Formula  Symmetry  Case  Method  Remark  Result
cubic LiNbRhTl  #216  -  MS-B86bl  -  electron effective mass m* 0.37 m₀
rhombohedral AgCNS  #160  ε_[1-100] = +1.5%, uniaxial  DFT-LDA  -  E_strain 0.121 meV atom⁻¹; uniaxial stress (+ tensile, − compressive) 0.172 GPa
Ge2SnS2Se  P3m1  -  r2SCAN meta-GGA  doubtful: it relaxed to a cell whose proportions differ from the given one's by over 8%  elastic stiffness constant C13 24.36 GPa; elastic stiffness constant C33 17.20 GPa; elastic stiffness constant C44 25.75 GPa; νH 0.243; longitudinal wave speed cL in a polycrystal 3.194 km s⁻¹; vt (polycrystal) 1.861 km s⁻¹
MnCo2In3  Cmmm  -  PBEsol+DMFT  -  largest paramagnetic-state d-shell local moment at long times 3.410 μB; largest instantaneous d-shell magnetic moment 3.578 μB